First-principles data

iridium monosilicide (space group Pm3̄m, #221), on the lattice of CoSi by HSE => density of states within about 0.2 eV of the Fermi energy 0.687 states/eV per atom, Fermi velocity averaged over the Fermi surface 6.308 10⁵ m/s
La₂CuSn₆ (space group Amm2, #38) by vdW-DF-C09 => density of states within about 0.2 eV of the Fermi energy 0.269 states/eV per atom